compound & space group & system & method & remark & result & measured \\
\hline
MnFe2Al4 & R-3m & at 15 GPa & DFT (PBEsol) & doubtful & lattice constant a 4.031 Å; lattice constant c 17.90 Å; density 5.429 g/cm³; mean distance to the nearest neighbour 2.361 Å; shortest distance from Mn to its first shell of neighbours 2.426 Å; longest distance from Mn to its first shell of neighbours 2.632 Å & - \\
Mn3Pt & Pm-3n, No. 223 & 120° spin structure & DFT (PBEsol) & - & lattice constant a 4.592 Å; density 12.34 g/cm³; mean distance to the nearest neighbour 2.364 Å & - \\
CuScSe2 & P3m1, No. 156 & - & DFT (PBEsol) & - & lattice constant a 3.888 Å; lattice constant c 6.208 Å; density 5.444 g/cm³; mean distance to the nearest neighbour 2.447 Å & CuScSe2 (trigonal, P-3): density = 5.39 g/cm³ (X-ray) \\
AgPtCu2 & P2/c & -1% biaxial strain in the (001) plane & r2SCAN meta-GGA & - & lattice constant a 4.487 Å; lattice constant b 5.520 Å; lattice constant c 4.805 Å; density 12.77 g/cm³; mean distance to the nearest neighbour 2.619 Å; shortest distance from Pt to its first shell of neighbours 2.605 Å & - \\